HfTaGe (space group I4/mmm) was studied in DFT (PBEsol), where its volume per atom equals 17.9 A^3/atom.

In experiments on unstrained CoFe (Pm-3m), the saturation moment per atom is 2.5 μB (0 K). CoFe (space group C2/m, No. 12) (+1.5% (001) biaxial strain) was studied in DFT (PBEsol) (remark: doubtful), where its net magnetization equals 0.41 μ_B/atom.